DFT results

Q: What does r2SCAN and r2SCAN+rVV10 give for Ge2SeS (space group P21/m)?
A: The static k value is 18.9.